DFT results

r2SCAN meta-GGA predicts that a substitutional Zn impurity at the Ta site in ferroelectric lithium tantalate (R3c, #161) has a number of unpaired electrons in the -2 charge state of 1 and a number of unpaired electrons in the -3 charge state of 0.0.
r2SCAN meta-GGA gives Re on C's site in 4H-SiC (P63mc) (on the 2a site with 4 Si neighbours at a mean 1.89 Å) (remark: the spin is unsure) a number of unpaired electrons in the +3 charge state of 0.0, a number of unpaired electrons in the +2 charge state of 1, a number of unpaired electrons in the +1 charge state of 2, a number of unpaired electrons in the 0 charge state of 1, a number of unpaired electrons in the -1 charge state of 0.0 and an on-site magnetic moment of Re in the +2 charge state, integrated over the PAW sphere of 0.60 μB.
r²SCAN+rVV10 gives the W interstitial in greenockite (cadmium sulphide) (remark: the spin is unsure; a lower state may be missing) a number of unpaired electrons in the +3 charge state of 3, a number of unpaired electrons in the +2 charge state of 2, a number of unpaired electrons in the +1 charge state of 3, an on-site magnetic moment of W in the +3 charge state, integrated over the PAW sphere of 2.47 μB, an on-site magnetic moment of W in the +2 charge state, integrated over the PAW sphere of 1.79 μB and an on-site magnetic moment of W in the +1 charge state, integrated over the PAW sphere of 2.28 μB.
r²SCAN+rVV10 predicts that Sb on Se's site in gamma-InSe (R3m) (on the 3a site with 3 In neighbours at a mean 2.65 Å) has a number of unpaired electrons in the 0 charge state of 1, a number of unpaired electrons in the -1 charge state of 0.0 and an on-site magnetic moment of Sb in the 0 charge state, integrated over the PAW sphere of 0.11 μB.
r2SCAN meta-GGA predicts that a substitutional Ag impurity at the Si site in sinoite (disilicon dinitride oxide) (remark: the spin is unsure) has a number of unpaired electrons in the +1 charge state of 2, a number of unpaired electrons in the 0 charge state of 1, a number of unpaired electrons in the -1 charge state of 0.0, a number of unpaired electrons in the -2 charge state of 1, a number of unpaired electrons in the -3 charge state of 0.0 and an on-site magnetic moment of Ag in the +1 charge state, integrated over the PAW sphere of 0.26 μB.
r2SCAN meta-GGA gives a substitutional K impurity at the Y site in bixbyite yttria (substitutional site 8a, coordination number 6 with O ligands, mean bond length at the site 2.28 Å) a number of unpaired electrons in the -1 charge state of 1 and a number of unpaired electrons in the -2 charge state of 0.0.
r2SCAN meta-GGA gives the C interstitial in alpha-silicon nitride (remark: the spin is unsure; a lower state may be missing) a number of unpaired electrons in the +4 charge state of 0.0, a number of unpaired electrons in the +2 charge state of 0.0, a number of unpaired electrons in the +1 charge state of 1, a number of unpaired electrons in the 0 charge state of 0.0, a number of unpaired electrons in the -2 charge state of 0.0 and an on-site magnetic moment of C in the +1 charge state, integrated over the PAW sphere of 0.02 μB.
r2SCAN meta-GGA predicts that a substitutional S impurity at the O site in zircon-type hafnium orthosilicate has a number of unpaired electrons in the +4 charge state of 0.0, a number of unpaired electrons in the +2 charge state of 0.0, a number of unpaired electrons in the +1 charge state of 1, a number of unpaired electrons in the 0 charge state of 0.0, a number of unpaired electrons in the -2 charge state of 0.0 and an on-site magnetic moment of S in the +1 charge state, integrated over the PAW sphere of 0.49 μB.
r2SCAN meta-GGA gives a substitutional Cu impurity at the Al site in CuAu-ordered GaAlAs₂ (ordered phase of the alloy) (remark: the spin is unsure) a number of unpaired electrons in the 0 charge state of 2, a number of unpaired electrons in the -1 charge state of 1, a number of unpaired electrons in the -2 charge state of 0.0 and an on-site magnetic moment of Cu in the 0 charge state, integrated over the PAW sphere of 0.32 μB.
r2SCAN meta-GGA predicts that the As interstitial in Al₇BN₈ (Cm, #8) (ordered phase of the alloy) (remark: the spin is unsure; a lower state may be missing) has a number of unpaired electrons in the +3 charge state of 0.0, a number of unpaired electrons in the +2 charge state of 1, a number of unpaired electrons in the +1 charge state of 0.0, a number of unpaired electrons in the 0 charge state of 1, a number of unpaired electrons in the -1 charge state of 0.0 and a number of unpaired electrons in the -2 charge state of 1.
r2SCAN meta-GGA predicts that a substitutional C impurity at the O site in rhombohedral BTO (remark: the spin is unsure) has a number of unpaired electrons in the +6 charge state of 0.0, a number of unpaired electrons in the +4 charge state of 0.0, a number of unpaired electrons in the 0 charge state of 2, a number of unpaired electrons in the -2 charge state of 0.0 and an on-site magnetic moment of C in the 0 charge state, integrated over the PAW sphere of 0.76 μB.
r2SCAN meta-GGA gives Mo on Y's site in YAl3N4 (Cm) (an ordered alloy) (remark: the spin is unsure) a number of unpaired electrons in the +3 charge state of 0.0, a number of unpaired electrons in the +2 charge state of 1, a number of unpaired electrons in the +1 charge state of 2, an on-site magnetic moment of Mo in the +2 charge state, integrated over the PAW sphere of 0.80 μB and an on-site magnetic moment of Mo in the +1 charge state, integrated over the PAW sphere of 1.44 μB.
r2SCAN meta-GGA predicts that interstitial K in ZrO2 (Pca21) (remark: the spin is unsure; a lower state may be missing) has a number of unpaired electrons in the +1 charge state of 0.0 and a number of unpaired electrons in the 0 charge state of 1.
r2SCAN meta-GGA predicts that the Cr interstitial in GaAl₇N₈ (Cm, #8) (ordered phase of the alloy) (remark: a lower state may be missing) has a number of unpaired electrons in the +3 charge state of 3, a number of unpaired electrons in the +2 charge state of 2, a number of unpaired electrons in the +1 charge state of 1, an on-site magnetic moment of Cr in the +3 charge state, integrated over the PAW sphere of 2.42 μB, an on-site magnetic moment of Cr in the +2 charge state, integrated over the PAW sphere of 1.60 μB and an on-site magnetic moment of Cr in the +1 charge state, integrated over the PAW sphere of 0.79 μB.
r²SCAN+rVV10 predicts that a substitutional B impurity at the P site in In₄AsP₃ (P4̄3m, #215) (ordered phase of the alloy) (remark: the spin is unsure) has a number of unpaired electrons in the -1 charge state of 1, a number of unpaired electrons in the -2 charge state of 0.0 and an on-site magnetic moment of B in the -1 charge state, integrated over the PAW sphere of 0.20 μB.
r2SCAN meta-GGA predicts that a substitutional Ga impurity at the Zr site in HfZrO₄ (HZO) (P1̄, #2) (ordered phase of the alloy) has a number of unpaired electrons in the +1 charge state of 0.0, a number of unpaired electrons in the 0 charge state of 1, a number of unpaired electrons in the -1 charge state of 0.0, a number of unpaired electrons in the -2 charge state of 1, a number of unpaired electrons in the -3 charge state of 0.0 and an on-site magnetic moment of Ga in the -2 charge state, integrated over the PAW sphere of 0.43 μB.
r²SCAN+rVV10 predicts that a substitutional Bi impurity at the Mo site in 2H-molybdenum disulphide (P6₃/mmc, #194) (remark: the spin is unsure) has a number of unpaired electrons in the +1 charge state of 0.0, a number of unpaired electrons in the 0 charge state of 1, a number of unpaired electrons in the -2 charge state of 1, a number of unpaired electrons in the -3 charge state of 0.0, an on-site magnetic moment of Bi in the 0 charge state, integrated over the PAW sphere of 0.02 μB and an on-site magnetic moment of Bi in the -2 charge state, integrated over the PAW sphere of 0.01 μB.
r2SCAN meta-GGA predicts that the Ag interstitial in α-aluminum oxide (R3̄c, #167) (remark: the spin is unsure; a lower state may be missing; the guest may have taken a host atom's site) has a number of unpaired electrons in the +4 charge state of 1, a number of unpaired electrons in the +3 charge state of 2, a number of unpaired electrons in the +2 charge state of 1, a number of unpaired electrons in the +1 charge state of 0.0, an on-site magnetic moment of Ag in the +4 charge state, integrated over the PAW sphere of 0.32 μB and an on-site magnetic moment of Ag in the +3 charge state, integrated over the PAW sphere of 0.77 μB.
r2SCAN meta-GGA gives interstitial Ti in HfO2 (P42/nmc) (remark: the spin is unsure; a lower state may be missing) a number of unpaired electrons in the +4 charge state of 0.0, a number of unpaired electrons in the +3 charge state of 1, a number of unpaired electrons in the +2 charge state of 2, a number of unpaired electrons in the +1 charge state of 1, a number of unpaired electrons in the 0 charge state of 0.0 and an on-site magnetic moment of Ti in the +3 charge state, integrated over the PAW sphere of 0.69 μB.
r2SCAN meta-GGA predicts that a substitutional Se impurity at the Si site in β-molybdenum disilicide (P6₂22, #180) has a number of unpaired electrons in the +2 charge state of 0.0, a number of unpaired electrons in the +1 charge state of 1, a number of unpaired electrons in the 0 charge state of 0.0 and an on-site magnetic moment of Se in the +1 charge state, integrated over the PAW sphere of 0.05 μB.
r²SCAN+rVV10 gives Ta on B's site in h-BN (P63/mmc) (remark: the spin is unsure) a number of unpaired electrons in the +2 charge state of 0.0, a number of unpaired electrons in the +1 charge state of 1, a number of unpaired electrons in the 0 charge state of 2, a number of unpaired electrons in the -1 charge state of 1, a number of unpaired electrons in the -2 charge state of 0.0 and an on-site magnetic moment of Ta in the +1 charge state, integrated over the PAW sphere of 0.60 μB.
r2SCAN meta-GGA predicts that a substitutional Bi impurity at the Al site in AlAs (aluminum arsenide) has a number of unpaired electrons in the +2 charge state of 0.0, a number of unpaired electrons in the +1 charge state of 1, a number of unpaired electrons in the 0 charge state of 0.0 and an on-site magnetic moment of Bi in the +1 charge state, integrated over the PAW sphere of 0.01 μB.
r²SCAN+rVV10 predicts that interstitial Mo in 1T-HfS2 (P-3m1) (remark: a lower state may be missing; the spin is unsure) has a number of unpaired electrons in the +3 charge state of 3, a number of unpaired electrons in the +2 charge state of 2 and a number of unpaired electrons in the +1 charge state of 1.
r2SCAN meta-GGA predicts that substitutional I in Ge (germanium) has a number of unpaired electrons in the +2 charge state of 1, a number of unpaired electrons in the +1 charge state of 0.0, a number of unpaired electrons in the 0 charge state of 1, an on-site magnetic moment of I in the +2 charge state, integrated over the PAW sphere of 0.07 μB and an on-site magnetic moment of I in the 0 charge state, integrated over the PAW sphere of 0.07 μB.